Calculations on a surface Hf atom (bonded to 6 O, and to Cl of the adsorbate; 3.9 Å below the adsorbate-free surface's top heavy atom) beside intact adsorbed ZrCl4 on amorphous HfO2 with 6.7 F atoms/nm² (adsorption density 0.84 nm⁻²) with PBEsol ΔSCF on r2SCAN+rVV10 geometries (remark: its lab check passed, but had no case like this; one small patch, and a learned potential made the glass; the surface is metastable, as it has a lower form; its calibration, in a metal, may not carry over; a bond of the surface opens; less sure for a transition metal in a compound) yield a core-level Hf 4f7/2 binding energy (from the vacuum level of the adsorbate-free surface, calibrated to one measured line) of 22.06 eV.